First-principles data

gas-phase dissociation Sc(iPr)Cl2⁻ (rearranged) → ScCl2⁻ + iPr
functional: ωB97M-V//ωB97X-D3(BJ)
remark: not checked against measurements
0 K dissociation energy: 2.28 eV

gas-phase dissociation S(NEtMe)2⁺ → S(NEtMe)⁺ + NEtMe
functional: ωB97M-V//ωB97X-D3(BJ)
remark: not checked against measurements
0 K dissociation energy: 2.48 eV

the gas-phase dissociation Y(NMe2)2(OH)⁻ → Y(NMe2)(OH) + NMe2⁻
functional: ωB97M-V//ωB97X-D3(BJ)
remark: not checked against measurements
0 K dissociation energy: 3.35 eV

the gas-phase dissociation CoCp(thf)⁺ → Co(thf) + Cp⁺, thf: tetrahydrofuran
functional: ωB97M-V//ωB97X-D3(BJ)
remark: not checked against measurements
0 K dissociation energy: 6.20 eV